Formula	Space group	System	Method	Remark	Result
Ga₂TaSr₃O₉	P3̄m1	Ge_Ga center, 1 out of 4	SCAN+rVV10	-	DOS within ~0.4 eV of EF 0.326 states/eV per atom
CrNbN	P4/nmm	Se_N center, 1 out of 8	AM05	-	DOS within ~0.4 eV of EF 0.454 states/eV per atom
Ir₆MnTi₅	P2/m	-	HSEsol	not the ground state	DOS within ~0.4 eV of EF 0.397 states/eV per atom; electron spin polarization in an energy window around EF -11.86 %; maximum local spin moment 4.259 Bohr magnetons
FeHfScMg	P4mm	-	HSE06	-	DOS within ~0.4 eV of EF 0.551 states/eV per atom
In₄SnMgS₈	R3m	Hg_In center (6-fold site), 1 out of 8	AM05	-	DOS within ~0.4 eV of EF 0.158 states/eV per atom
Ti₃ZrSb₂P₂	P3m1	neutral v_P center (next to 6 Ti), supercell size: 32 atoms	optB88-vdW	-	DOS within ~0.4 eV of EF 0.591 states/eV per atom
Ir₂La₅O₁₂	C2/m	Ru_Ir center, 1 out of 4	HSE06	doubtful: the cell isn't fully relaxed	DOS within ~0.4 eV of EF 0.004 states/eV per atom; total spin moment ms of the cell 1 Bohr magnetons; maximum local spin moment 1.270 Bohr magnetons
TiZr₅N₆	C2/m	Nb_Zr center (site 1 of 3), 1 out of 15	HSE06	-	DOS within ~0.4 eV of EF 0.321 states/eV per atom
Rh₄TiCa₂As₃	P4̄m2	-	LDA	-	DOS within ~0.4 eV of EF 0.614 states/eV per atom
Al₃Ca₄Si	Pmm2	neutral v_Ca center (next to 5 Al and 2 Si), supercell size: 32 atoms	HSE06	-	DOS within ~0.4 eV of EF 0.461 states/eV per atom
Mo₆W₃V₂Nb	Cmmm	-	HSE06	-	DOS within ~0.4 eV of EF 0.425 states/eV per atom
Ti₃SiN₂	P6₃/mmc	-	r²SCAN	-	DOS within ~0.4 eV of EF 0.378 states/eV per atom